Computed values

Task: estimate the hybrid DFT (HSE06) result for a Te_Si-Ga_Si pair in silicon-I (lowest-energy configuration for each charge state) (remark: a charge isn't stable at this strain).
Answer: charge transition level ε(+1/0) relative to the VBM at -2% biaxial strain in the (001) plane, most favorable defect orientation 0.918 eV and charge transition level ε(+1/0) relative to the VBM at +2% biaxial strain in the (001) plane, most favorable defect orientation 0.880 eV